r2SCAN-L predicts that Pd$_2$Al (Pnma) has a density of electronic states g(E) within roughly 0.4 eV on either side of the Fermi level of 0.358 states/eV per atom. r2SCAN-L gives a (10-11) film of Mg$_2$LaAs$_2$ (about 10 Å thick (on the ordered crystal's own axes), with Sb for the outermost As) a work function Φ of 4.55 eV. r²SCAN predicts that a neutral Rb vacancy in RbPbAs (P63mc) (24-atom cell) has an average outward relaxation of the first-neighbor shell around the defect of 0.005 angstrom and a maximum atomic displacement in the host lattice of 0.051 angstrom. LDA gives the neutral Sc vacancy (VSc) in ScTaRuIr (F$\bar{4}$3m) (32-atom cell, from the pure elements) (remark: doubtful: it includes the strain energy of another functional's geometry) an energy of formation of 2.81 eV. HSE06 gives the (001) surface of HfTaGe (P4/nmm) (7.4 Å film) a density of electronic states g(E) within roughly 0.2 eV on either side of the Fermi level of 1.105 states/eV per atom. optPBE-vdW predicts that LaCu$_2$O$_4$ (I4$_1$/a) has a net magnetization of 0.13 Bohr magnetons per atom. r2SCAN+D3(BJ) gives the (100) face of ordered Hg$_{0.6}$Zn$_{0.4}$Te (C2) (20.0 Å film) a CBM depth below vacuum of 4.44 eV. r2SCAN+D3(BJ) gives TiHfTaSe$_6$ (Cm) a theoretical band gap E$_g$ of 0.00 eV.